Computed values

BaRh2B2 (I4/mmm), neutral H interstitial, 25-atom cell, from the pure elements / SevenNet-l3i5 (machine-learned potential) / formation energy: -0.33 eV